Computed values

a shorted capacitor of polar (Pca21) Hf0.5Zr0.5O2 (111) between Ru(0001) electrodes (6 cation planes thick, ordered alloy, hcp Ru strained to fit the film, abrupt single-domain model, polarization counted from cubic fluorite, with V in place of all the outermost cations and 1/2 O added for each outermost cation at its top interface, polarized toward the top interface) was studied in r2SCAN+rVV10 (remark: not checked against measurements; the film became distorted at an interface), where its normal component of the zero-field polarization for the geometry of the film's central layers, measured from centrosymmetric cubic fluorite equals 41.6 μC/cm², its through-thickness strain in the middle of the film relative to bulk strained to the same in-plane lattice equals -0.2 % and its mean cation–anion relative polar displacement along the plane normal in the bulk equals 0.17 Å. a shorted capacitor of tetragonal (P4mm) PbTiO3 (001) between Pt(001) electrodes (17 cation planes thick, ending in PbO, fcc Pt strained to fit the film, abrupt single-domain model, with Ba in place of all the outermost cations at its top interface, polarized toward the top interface) was studied in r2SCAN+rVV10 (remark: not checked against measurements; carriers spilled into the film in r2SCAN+rVV10, so barriers and fields reflect a pinned band edge, not the interface), where its out-of-plane polarization of the mid-film structure, evaluated at zero field equals 72.0 μC/cm² and its electric displacement D at the film center equals 69.7 μC/cm². Within r2SCAN+rVV10, a shorted metal-insulator-metal capacitor with WSi₂(110) electrodes and a wurtzite ZnO(0001) dielectric (film of 8 cation planes, tetragonal WSi₂ strained to lattice-match the film, no interface intermixing, single ferroelectric domain) (remark: not checked against measurements; the electrode is strained by up to 5.8%; carriers spilled into the film in r2SCAN+rVV10, so barriers and fields reflect a pinned band edge, not the interface) is found to have a zero-field Pz of the mid-film structure (layered hexagonal reference) of 88.4 μC/cm² and an electric displacement D at the film center of 91.2 μC/cm². the short-circuited WN/wz-ZnO/WN heterostructure (W-terminated electrodes, all layers (0001)-oriented) (8 cation planes thick, NiAs-type WN strained to fit the film, single domain) was studied in r2SCAN+rVV10 (remark: not checked against measurements; an interface reacted; carriers spilled into the film in r2SCAN+rVV10, so barriers and fields reflect a pinned band edge, not the interface), where its zero-field Pz of the mid-film structure (layered hexagonal reference) equals 80.7 μC/cm² and its electric displacement D at the film center equals 77.2 μC/cm². a shorted capacitor of polar (Pca21) Hf0.5Zr0.5O2 (001) between Ti-ended TiN(111) electrodes (8 cation planes thick, ordered alloy, rock-salt TiN strained to fit the film, abrupt single-domain model, polarization counted from cubic fluorite, with Nb in place of the metal of the electrode's first plane at its top interface, polarized away from the top interface) was studied in r2SCAN+rVV10 (remark: not checked against measurements; the film became distorted at an interface), where its normal component of the zero-field polarization for the geometry of the film's central layers, measured from centrosymmetric cubic fluorite equals 48.8 μC/cm², its electric displacement D at the film center equals 47.2 μC/cm², its through-thickness strain in the middle of the film relative to bulk strained to the same in-plane lattice equals 0.2 % and its mean cation–anion relative polar displacement along the plane normal in the bulk equals 0.29 Å. Within r2SCAN+rVV10, a short-circuited Ru(0001)/ZrO₂(111)/Ru(0001) capacitor with a polar Pca2_1 film (10-cation-layer monodomain film, sharp interfaces, hcp Ru electrodes strained to the film lattice, P referenced to cubic fluorite) (remark: not checked against measurements) is found to have a normal component of the zero-field polarization for the geometry of the film's central layers, measured from centrosymmetric cubic fluorite of 33.9 μC/cm², an electric displacement D at the film center of 34.4 μC/cm², a through-thickness strain in the middle of the film relative to bulk strained to the same in-plane lattice of 0.0 % and a mean cation–anion relative polar displacement along the plane normal in the bulk of 0.17 Å.